Computed values

K$_2$Rb$_2$F$_5$ [Cmce] by r2SCAN → E$_f$ -2.6 eV atom⁻¹
C$_{11}$H$_{10}$N$_2$ [P$\bar{1}$] by r2SCAN+rVV10 → E$_f$ 0.1 eV atom⁻¹
ZnPtCa [Cmcm] by r2SCAN → E$_f$ -0.8 eV atom⁻¹
C$_{12}$H$_{14}$N$_4$O$_8$P$_2$ [P$\bar{1}$] by r2SCAN+rVV10 → E$_f$ -0.6 eV atom⁻¹
RbFeCr2O8 [Pnma] by r2SCAN+U → E$_f$ -1.8 eV atom⁻¹
Cu$_4$Pd$_{15}$Cr [P4/mmm] by r2SCAN → E$_f$ -0.1 eV atom⁻¹
VCrLa$_2$S$_6$ [P2$_1$/c] by r2SCAN → E$_f$ -1.8 eV atom⁻¹
Ga$_2$Co$_3$CrV$_2$ [Pn$\bar{3}$m] by r2SCAN → E$_f$ -0.3 eV atom⁻¹
Cr$_5$Te$_2$Se$_6$ [C2/m] by r2SCAN → E$_f$ -0.7 eV atom⁻¹
Cr$_4$InNaS$_8$ [F$\bar{4}$3m] by r2SCAN → E$_f$ -1.1 eV atom⁻¹
HoRu2Si2 [No. 139] by r2SCAN → E$_f$ -1.0 eV atom⁻¹
CsTl2U3S8 [Cm] by r2SCAN+rVV10 → E$_f$ -1.4 eV atom⁻¹
Cs$_2$RuNO$_5$C$_2$Cl$_3$ [P$\bar{1}$] by r2SCAN → E$_f$ -1.3 eV atom⁻¹
TaGdSi [P4/nmm] by r2SCAN → E$_f$ -0.7 eV atom⁻¹
ZrO$_6$S [Pnma] by r2SCAN → E$_f$ -2.0 eV atom⁻¹
BeHgS$_2$ [Cm] by r2SCAN → E$_f$ -0.7 eV atom⁻¹
NbHfGe [I4/mmm] by r2SCAN → E$_f$ -0.7 eV atom⁻¹
Sn$_2$Sr$_5$ [Ibam] by r2SCAN → E$_f$ -0.6 eV atom⁻¹
PaNa$_7$S$_6$ [R3] by r2SCAN → E$_f$ -1.5 eV atom⁻¹
FeMn$_7$Ca$_6$Sr$_2$O$_{24}$ [Amm2] by r2SCAN+U → E$_f$ -2.5 eV atom⁻¹
AuAg$_5$Ba$_8$ [I$\bar{4}$] by r2SCAN → E$_f$ -0.3 eV atom⁻¹
InNiMg$_3$ [Pmma] by r2SCAN → E$_f$ -0.1 eV atom⁻¹
Cs4La3ErS8 [R-3m] by r2SCAN+rVV10 → E$_f$ -2.2 eV atom⁻¹
Na4NiRhO6 [C2] by r2SCAN+U → E$_f$ -1.4 eV atom⁻¹